KCu2NbSe4 in Pm, cadmium atom occupying a copper lattice site (site 2 of 2), 1 in 8
functional: HSE06+SOC
calculated widest gap near the Fermi level: 1.314 eV
net spin moment of the cell: 0.992 μB
largest spin moment on one atom: 0.661 μB
largest orbital moment on one atom, in size: 0.023 μB